Calculated properties

Q: What does GFN1-xTB (tight binding) give for B₂NP in P4̄m2?
A: The conduction-band effective mass is 0.63 m_0.

Q: What does PET-OMAD-S (machine-learned potential) give for Ga₃Au₆Nb₂Ta in Cmmm?
A: The ΔEf is -0.13 eV/atom.

Task: estimate the GGA-PBEsol result for Mo₃HfC₂N₂ in P3m1.
Answer: bulk modulus 330 GPa

Q: What does r2SCAN meta-GGA give for BaSrLaNbO6 in Cm (remark: doubtful)?
A: The conduction-band effective mass is 1.09 m_0.

Q: What does DFT-LDA give for Al₄BP₅ in R3m?
A: The hole effective mass mh* harmonically averaged over directions is 0.340 m_0.

Q: What does HSE06 hybrid DFT give for AlTa₄Ge in I422?
A: The cell volume per atom is 16.8 Å3/atom.

Q: What does rSCAN give for PtIr in P4/nmm?
A: The electronic density of states near the Fermi level (within about 0.2 eV) is 1.059 states/eV per atom and the mean magnitude of the group velocity on the Fermi surface is 4.742 10⁵ m/s.

Q: What does GGA-PBEsol give for Mg₃CaSi₂ in Pn3̄m (remark: doubtful: the gap is so narrow that the bands may be inverted)?
A: The hole effective mass mh* harmonically averaged over directions is 0.281 m_0.

Task: estimate the GGA-PBEsol result for La2PtZnSi2 in P-6m2.
Answer: electronic density of states near the Fermi level (within about 0.2 eV) 0.790 states/eV per atom, Voigt–Reuss–Hill shear modulus 43.65 GPa, modulus of elasticity (Hill average) 113.2 GPa, elastic tensor component C11 165.1 GPa, elastic tensor component C12 64.22 GPa and elastic tensor component C13 68.32 GPa

Task: estimate the DFT-LDA result for W₃Ta₂CN₄ in P3m1.
Answer: computed energy gap 0.00 eV

Q: What does GFN1-xTB (tight binding) give for Al₃GaP₃N in Pmm2?
A: The cell volume per atom is 19.1 Å3/atom.

Task: estimate the WC result for V₄C₃ in Cmmm.
Answer: electronic density of states near the Fermi level (within about 0.2 eV) 0.600 states/eV per atom